tetragonal MgLa<sub>2</sub>Sb<sub>4</sub> (P-4m2, tetragonal) by DFT (r2SCAN) => magnetic moment per atom 0.00 μB per atom
rhombohedral Sr<sub>6</sub>YGaB<sub>6</sub>O<sub>18</sub> (R-3, rhombohedral) by hybrid DFT (HSE06) => magnetic moment per atom 0.00 μB per atom
rhombohedral Ge<sub>3</sub>Te<sub>4</sub> (R3m, rhombohedral) by DFT (r2SCAN) => magnetic moment per atom 0.00 μB per atom
orthorhombic Y<sub>4</sub>AsTe<sub>3</sub> (Cmmm, orthorhombic) by DFT (r2SCAN) => magnetic moment per atom 0.00 μB per atom
Pt2AlO6 (Pnnm) by DFT (r2SCAN) => magnetic moment per atom 0.11 μB per atom
AgMgGaSe3 (I-42d) by r2SCAN+rVV10 => magnetic moment per atom 0.00 μB per atom
monoclinic V<sub>2</sub>Zn<sub>2</sub>O<sub>7</sub> (P2<sub>1</sub>/c, monoclinic) by DFT (r2SCAN) => magnetic moment per atom 0.00 μB per atom
HfZr5N3 (Cmmm) by DFT (r2SCAN) => magnetic moment per atom 0.00 μB per atom
monoclinic Ge<sub>2</sub>VO<sub>6</sub> (C2/c, monoclinic) by r2SCAN+U => magnetic moment per atom 0.11 μB per atom
Li2NiTi4O4(PO4)4 (P-1) by r2SCAN+U (remark: the magnetic order is undecided) => magnetic moment per atom 0.06 μB per atom
orthorhombic InLa<sub>2</sub>Te (Cmcm, orthorhombic) by hybrid DFT (HSE06) => magnetic moment per atom 0.00 μB per atom
Ni3Bi2Se2 (C2/m) by r2SCAN+rVV10 => magnetic moment per atom 0.00 μB per atom
Sr12Al14O33 (P1) by PBE0 => magnetic moment per atom 0.00 μB per atom
tetragonal NaRbO (P4/nmm, tetragonal) by r2SCAN+rVV10 => magnetic moment per atom 0.00 μB per atom
triclinic Sb<sub>2</sub>O<sub>8</sub>STe (P-1, triclinic) by DFT (r2SCAN) => magnetic moment per atom 0.00 μB per atom
tetragonal CuBiAg<sub>2</sub>Se<sub>4</sub> (I-4, tetragonal) by DFT (PBEsol) => magnetic moment per atom 0.00 μB per atom
cubic Co<sub>3</sub>Cu<sub>3</sub>Te<sub>2</sub>O<sub>12</sub> (I2<sub>1</sub>3, cubic) by r2SCAN+U => magnetic moment per atom 0.15 μB per atom
monoclinic Al<sub>3</sub>YN<sub>4</sub> (Cm, monoclinic) by hybrid DFT (HSE06) => magnetic moment per atom 0.00 μB per atom
tetragonal HgAg<sub>2</sub>SiTe<sub>4</sub> (I-42m, tetragonal) by r2SCAN+rVV10 => magnetic moment per atom 0.00 μB per atom
trigonal MnTm<sub>6</sub>Ge<sub>2</sub>S<sub>14</sub> (P3, trigonal) by DFT (r2SCAN) (remark: 4f moments left out; the magnetic order is undecided) => magnetic moment per atom 0.22 μB per atom
MnNiP (Pnma) by DFT (r2SCAN) => magnetic moment per atom 0.00 μB per atom
rhombohedral WBi<sub>6</sub>O<sub>12</sub> (R-3, rhombohedral) by hybrid DFT (HSE06) => magnetic moment per atom 0.00 μB per atom
LaYCu10 (Pmmm) by DFT (r2SCAN) => magnetic moment per atom 0.00 μB per atom
orthorhombic HgMg<sub>2</sub> (Pnma, orthorhombic) by DFT (r2SCAN) => magnetic moment per atom 0.00 μB per atom
trigonal Sn<sub>2</sub>Sb<sub>2</sub>Te<sub>5</sub> (P-3m1, trigonal) by r2SCAN+rVV10 => magnetic moment per atom 0.00 μB per atom
tetragonal Al<sub>2</sub>SeS<sub>2</sub> (I4<sub>1</sub>md, tetragonal) by DFT (r2SCAN) => magnetic moment per atom 0.00 μB per atom
orthorhombic TaSr<sub>3</sub>As<sub>3</sub>O (Pnma, orthorhombic) by r2SCAN+rVV10 => magnetic moment per atom 0.00 μB per atom
trigonal In<sub>3</sub>Y<sub>9</sub>N<sub>2</sub> (P-3m1, trigonal) by DFT (r2SCAN) (remark: the magnetic order is undecided) => magnetic moment per atom 0.13 μB per atom
monoclinic PtYF<sub>7</sub> (P2<sub>1</sub>/c, monoclinic) by r2SCAN0 => magnetic moment per atom 0.00 μB per atom
tetragonal NbGeSb (P4/nmm, tetragonal) by DFT (r2SCAN) => magnetic moment per atom 0.00 μB per atom
In2Ge3Bi2 (Pnnm) by r2SCAN+rVV10 => magnetic moment per atom 0.00 μB per atom
orthorhombic SnIn<sub>5</sub>Sb<sub>3</sub>Te (C222<sub>1</sub>, orthorhombic) by r2SCAN+rVV10 => magnetic moment per atom 0.00 μB per atom